Computed values

Q: What does r2SCAN+D3(BJ)-ATM give for rhombohedral Hf3NbN3 (R3m)?
A: The density of electronic states g(E) within roughly 0.2 eV on either side of the Fermi level is 0.380 states/eV per atom.

Task: estimate the GGA-PBEsol result for monoclinic Y5Sc3O4 (C2).
Answer: average volume per atom 17.9 A^3/atom

Task: estimate the PBEsol+DMFT result for orthorhombic V5Si (Cmmm) (under an applied pressure of 4.5 GPa).
Answer: largest lasting magnetic moment of any d shell in the paramagnetic regime 0.342 μ_B, largest instantaneous d-shell moment m_inst 1.887 μ_B and QP mass enhancement 1.290

Q: What does HISS give for trigonal Sn2Ge3C (P3m1) (+1.2% equibiaxial strain in (10-10))?
A: The average volume per atom is 22.2 A^3/atom.

Task: estimate the PBEsol+D3(BJ) result for rhombohedral MgZnS2 (R3m).
Answer: computed direct gap E_g,dir 2.592 eV

Q: What does r²SCAN give for orthorhombic InBPAs (Pmm2)?
A: The mass per unit volume is 4.889 g/cm3, the mean nearest-neighbor separation is 2.252 angstrom, the lattice parameter a is 3.219 angstrom, the length of lattice vector b is 3.362 angstrom, the c is 14.53 angstrom and the average nearest-neighbor distance at the 4-coordinate B site is 2.000 angstrom.

Task: estimate the rVV10 result for rhombohedral Al4C3 ([0001], [11-20] shear strain component = +1.8%).
Answer: computed direct gap E_g,dir 2.107 eV

Task: estimate the r²SCAN result for monoclinic V2Au (C2/m) (-1.6% uniaxial deformation along [001]).
Answer: density of electronic states g(E) within roughly 0.2 eV on either side of the Fermi level 0.952 states/eV per atom, energy relative to the unstrained structure 1.272 meV/atom and stress along the uniaxial loading direction (positive for tension) -1.658 GPa

Q: What does PET-OMAD-S (machine-learned potential) give for hexagonal CsRbY2Se4 (P-6m2)?
A: The G_H is 22.00 GPa, the VRH-averaged elastic modulus E is 55.16 GPa, the single-crystal elastic constant C11 is 64.32 GPa, the single-crystal elastic constant C12 is 23.07 GPa, the single-crystal elastic constant C13 is 22.80 GPa and the single-crystal elastic constant C33 is 70.19 GPa.

Task: estimate the LDA result for trigonal InGaAlN3 (P3m1).
Answer: electron effective mass 0.15 m0

Q: What does HSE give for rhombohedral LiCuF2 (R-3m)?
A: The average volume per atom is 10.9 A^3/atom.

Q: What does GGA-PBEsol give for orthorhombic BeCd4Se3Te2 (Imm2) (under an applied pressure of 2 GPa) (remark: without LO-TO splitting)?
A: The top zone-centre optical mode is 448 cm-1.

Task: estimate the mBEEF result for tetragonal Ca2CoPtN (P4/mmm).
Answer: computed band gap 0.00 eV

Task: estimate the HISS+SOC result for monoclinic MgZn3S2Te2 (Pm).
Answer: electron effective mass 0.19 m0

Q: What does r2SCAN-L give for orthorhombic Zr2WN3 (Immm)?
A: The E_f is -1.22 eV per atom.

Q: What does r²SCAN give for orthorhombic GaIn4As4N (Imm2)?
A: The E_f is -0.20 eV per atom.